{"compound": "Y4AgZn", "space_group": "P4/mmm, No. 123", "system": "neutral Y-on-Zn antisite defect (Y_Zn), 24-atom supercell", "method": "r2SCAN", "electronic DOS in a window of about ±0.4 eV centered on the Fermi energy [states/eV per atom]": 1.171}
{"compound": "VB3", "space_group": "C2/m, No. 12", "method": "WC", "electronic DOS in a window of about ±0.4 eV centered on the Fermi energy [states/eV per atom]": 0.184}
{"compound": "Fe3As", "space_group": "Pm-3m", "system": "(111) surface, 8.3 Å film", "method": "PBEsol", "γ_surf [J/m2]": 1.41}
{"compound": "Pt2Te3", "space_group": "R-3m, No. 166", "method": "MS-B86bl", "electronic DOS in a window of about ±0.4 eV centered on the Fermi energy [states/eV per atom]": 0.321}
{"compound": "HfPdIn", "space_group": "P-62m, No. 189", "method": "HSE06", "computed band-gap energy [eV]": 0.00}
{"compound": "HfZrPd2Cu2Al2", "space_group": "P-4m2", "system": "neutral Al-on-Cu antisite, 32-atom cell", "method": "HSEsol", "electronic DOS in a window of about ±0.4 eV centered on the Fermi energy [states/eV per atom]": 0.219}
{"compound": "FeCl3", "space_group": "P1, No. 1", "method": "HSE06+D3(BJ)", "computed maximum bandgap in the neighbourhood of the Fermi energy [eV]": 3.106, "computed E_LUMO − E_HOMO [eV]": 3.106, "highest spin moment of any atom [μ_B]": 3.972, "expt.": "FeCl3 (R-3): ordered moment = 4.3 μB (for Fe, 4.2 K)"}
{"compound": "Ca2Ir4InGe3", "space_group": "P-4m2, No. 115", "method": "PET-OMAD-S (machine-learned potential)", "B_0 [GPa]": 134}
{"compound": "hexagonal ZnIn2S4", "space_group": "P-3m1, No. 164", "system": "As replacing S (As_S) (site 1 of 4), site fraction 1/24", "method": "r2SCAN", "remark": "doubtful: the moment doesn't fit the electron count, so bands are partly filled on this k-mesh", "computed maximum bandgap in the neighbourhood of the Fermi energy [eV]": 0.370, "computed E_LUMO − E_HOMO [eV]": 0.000, "expt.": "undoped ZnIn2S4 (layered): band gap = 2.87 eV (300 K, E perpendicular to c, absorption)"}
{"compound": "BeCN2", "space_group": "I-42d, No. 122", "system": "Sb replacing Be (Sb_Be), site fraction 1/12", "method": "TM", "computed maximum bandgap in the neighbourhood of the Fermi energy [eV]": 1.591, "computed E_LUMO − E_HOMO [eV]": 0.897}
{"compound": "TiSn3S2Se6", "space_group": "Cm, No. 8", "method": "rVV10", "ΔH_f [eV per atom]": -0.52}
{"compound": "Rb2OsO2F4", "space_group": "C2/m, No. 12", "system": "N replacing O (N_O), site fraction 1/8", "method": "r2SCAN", "total magnetic moment per cell [μ_B]": 1, "highest spin moment of any atom [μ_B]": 0.531}